First-principles data

clean tungsten (110) surface, H2 adsorbed on a full inhibitor layer of butyl(dimethylamino)dimethylsilane (bound by SiMe2(nBu)(NMe2) → SiC8H20N* + ½ H2; 2.0 per nm²), lateral cell area: 1.48 nm² by transition-state theory on rev-vdW-DF2//r²SCAN+rVV10 (remark: r2SCAN+rVV10 missed its lab check on layers' densities and losses) => Arrhenius desorption activation energy of the intact molecule at 250 °C 0.01 eV, log10 of the molecular desorption rate constant in s⁻¹ at 150 °C 11.0, log10 of the molecular desorption rate constant in s⁻¹ at 250 °C 11.1, log10 of the molecular desorption rate constant in s⁻¹ at 350 °C 11.1, log10 of the molecular desorption rate constant in s⁻¹ at 450 °C 11.0
amorphous SiO2 with 4.1 OH per nm², MoO2Cl2 adsorbed on a full inhibitor layer of (dimethylamino)dimethyl(octyl)silane (bound by SiMe2(nOct)(NMe2) + H* → SiC10H23* + C2H7N; 2.8 per nm²), 1.45 nm² cell, gas at 10 Pa by transition-state theory on optB88-vdW//r²SCAN+rVV10 (remark: not checked against measurements; one patch of a glass that a learned potential made; the slab has a lower form; with estimated vibrations) => log10 θeq of the intact molecule at 400 °C, neglecting reactions -7.0
clean ruthenium (10-10) surface, inhibitor layer of butanethiol (bound by BuSH → C4H9S* + ½ H2), lateral cell area: 0.92 nm² by RPBE//r²SCAN+rVV10 (remark: r2SCAN+rVV10 missed its lab check on layers' densities and losses; its electronic state is in doubt) => incremental reaction energy per molecule from 0 to 1.1 molecules per nm² -1.19 eV
bare C54-TiSi2(001), reaction Si(nPr)(OMe)3 → C6H15O3Si* + H* (by C-H scission; Si(nPr)(OMe)3 = trimethoxy(propyl)silane), 1.57 nm² cell, gas at 10 Pa by transition-state theory on rev-vdW-DF2//r²SCAN+rVV10 (remark: this method missed its lab check on sticking probabilities; a lower, reacted state exists; assumes that the H is carried off; includes a rearrangement of the surface; the slab has a lower form) => log10 of the site-normalised net rate (s⁻¹) at 150 °C, parallel reactions not considered 3.3, log10 of the site-normalised net rate (s⁻¹) at 250 °C, parallel reactions not considered 4.2, log10 of the site-normalised net rate (s⁻¹) at 350 °C, parallel reactions not considered 4.2, log10 of the site-normalised net rate (s⁻¹) at 450 °C, parallel reactions not considered 3.8
OH-covered m-HfO2(-111) (terminal hydroxyls: 2.3 nm⁻², bridging hydroxyls: 2.3 nm⁻²), reaction O-[C3H9Si]* + HfCl4 → O-HfCl3* + [C3H9Si]Cl at a full inhibitor layer of (dimethylamino)trimethylsilane (bound by SiMe3(NMe2) + H* → SiC3H9* + C2H7N; 3.1 per nm²), lateral cell area: 1.31 nm² by r²SCAN+rVV10 (remark: not checked against measurements) => ΔE, separated reactants → separated products -0.55 eV
NH/TiN(111) (1 ML, adsorbed at the next-layer N sites), bis(cyclopentadienyl)ruthenium adsorbed, 10 Pa gas pressure, 0.93 nm² cell by transition-state theory on rev-vdW-DF2//r²SCAN+rVV10 (remark: not checked against measurements) => log10 θeq of the intact molecule at 250 °C, neglecting reactions -8.3
OH-covered wurtzite CoO(0001) (5.7 bridging OH/nm²) as a model for the native oxide on Co, reaction O-H* + Hf(NMe2)4 → O-Hf(NMe2)3* + HNMe2 (Hf(NMe2)4 = tetrakis(dimethylamido)hafnium) at a full inhibitor layer of (dimethylamino)trimethylsilane (bound by SiMe3(NMe2) + H* → SiC3H9* + C2H7N; 2.8 per nm²), less one molecule per cell,, 10 Pa gas pressure, 1.40 nm² cell by transition-state theory on r²SCAN+rVV10 (remark: not checked against measurements; with estimated vibrations) => log10 of the site-normalised net rate (s⁻¹) at 150 °C, parallel reactions not considered 0.4, log10 of the site-normalised net rate (s⁻¹) at 250 °C, parallel reactions not considered -1.1, log10 of the site-normalised net rate (s⁻¹) at 350 °C, parallel reactions not considered -2.1
amorphous Si3N4 surface with 4.3 NH2 nm⁻² and 4.3 NH nm⁻², reaction C2H2N3* + H2O → triazole + OH* at a full inhibitor layer of 1,2,4-triazole (bound by triazole + NH2* → C2H2N3* + NH3; 3.4 per nm²), 10 Pa gas pressure, 1.16 nm² cell by transition-state theory on r²SCAN+rVV10 (remark: this method missed its lab check on layers' densities and losses; its edge-sharing tetrahedra may be unusually reactive; one patch of a glass that a learned potential made; the slab has a lower form) => Arrhenius activation energy for product desorption into the gas phase at 250 °C 0.92 eV, log10 of the frequency factor for desorption of the gaseous product in s⁻¹ at 250 °C 16.7, 250 °C desorption rate constant of the gaseous product, as log10(k/s⁻¹) 7.9
clean molybdenum (110) surface, reaction [C4H9S]* + ZnEt2 → Et* + [C4H9S]ZnEt* (ZnEt2 = diethylzinc) at a full inhibitor layer of butanethiol (bound by BuSH → C4H9S* + ½ H2; 5.9 per nm²), less one molecule per cell,, 10 Pa gas pressure, 1.54 nm² cell by transition-state theory on r²SCAN+rVV10 (remark: not checked against measurements; from a constrained structure, not a true saddle; the top may be a constrained point on the way into the layer; with estimated vibrations) => log10 of the frequency factor for reaction of the adsorbed molecule in s⁻¹ at 250 °C 12.7, log10 k_fwd (k_fwd in s⁻¹, adsorbed reactant) at 250 °C 9.4
clean copper (111) surface, reaction [C5H9O2]* + Ru(tmm)(CO)3 → [C5H9O2]Ru(tmm)(CO)2* + CO (Ru(tmm)(CO)3 = tricarbonyl(trimethylenemethane)ruthenium) at a full inhibitor layer of pivalic acid (bound by tBuCOOH → C5H9O2* + ½ H2; 3.4 per nm²), 10 Pa gas pressure, 1.48 nm² cell by transition-state theory on optB88-vdW//r²SCAN+rVV10 (remark: not checked against measurements; a higher saddle may lie on the way; an unconfirmed saddle; with estimated vibrations) => log10 k_fwd (k_fwd in s⁻¹, adsorbed reactant) at 250 °C -14.3
non-crystalline Al2O3 with 7.2 surface OH groups per square nanometer, reaction O-H* + MoO2Cl2 → O-MoO2Cl* + HCl at a full inhibitor layer of octylphosphonic acid (bound by OctPO3H2 → OctPO3H2*; 4.5 per nm²), less one molecule per cell,, lateral cell area: 1.11 nm² by rev-vdW-DF2//r²SCAN+rVV10 (remark: not checked against measurements; one patch of a glass that a learned potential made; the reference layer relaxed to a lower form; the slab has a lower form) => ΔE, separated reactants → separated products 0.46 eV
(0001) facet of wurtzite-type ZnO bearing 5.6 bridging hydroxyl (OH) groups per square nanometer, reaction [C6H6N]* + MoCl5 → Cl* + [C6H6N]MoCl4 at a full inhibitor layer of aniline (bound by aniline + OH* → C6H6N* + H2O; 4.9 per nm²), less one molecule per cell,, 10 Pa gas pressure, 1.44 nm² cell by transition-state theory on optB88-vdW//r²SCAN+rVV10 (remark: not checked against measurements; in the adsorbed product the ligand only bridges to the surface; its electronic state is in doubt; other bonds change too; the polar slab has an unscreened field; the reference layer relaxed to a lower form; with estimated vibrations) => Arrhenius activation energy for product desorption into the gas phase at 400 °C 1.47 eV, 400 °C desorption rate constant of the gaseous product, as log10(k/s⁻¹) 7.9
bare NiAl(110) surface, bis(ethylcyclopentadienyl)ruthenium adsorbed on a full inhibitor layer of aniline (bound by aniline → C6H6N* + ½ H2; 4.3 per nm²), less one molecule per cell,, 10 Pa gas pressure, 0.92 nm² cell by transition-state theory on rev-vdW-DF2//r²SCAN+rVV10 (remark: not checked against measurements; crowded by its periodic images; with estimated vibrations) => log10 θeq of the intact molecule at 250 °C, neglecting reactions -7.7
bare cubic TaN(100), distorted, reaction HfCp(OMe)3 → C8H13HfO3* + H* (by C-H scission, on the surface's metal atoms; HfCp(OMe)3 = (cyclopentadienyl)trimethoxohafnium), 1.54 nm² cell by optB88-vdW//r²SCAN+rVV10 (remark: not checked against measurements; a structure isn't fully relaxed; its electronic state is in doubt; the ideal slab's distortion is peculiar to this cell) => adsorbed-product state energy with respect to the isolated reactants -4.36 eV